Computed values

Be2Sr3O5 in P21/c by r2SCAN+rVV10 => mass density 4.38 g/cc, decomposition energy (negative if stable) 4 meV per atom, energy of cohesion 5.80 eV per atom
AlGa2Mg in Pnma by PBEsol => heat of formation -0.08 eV per atom
Ag2GeTe2S in Cmc21 by HSE06 => computed energy band gap 0.63 eV
BiAlCdTe in Pmm2 by r²SCAN => mass density 5.86 g/cc, energy of cohesion 2.53 eV per atom, D(E_F) 0.005 per eV per atom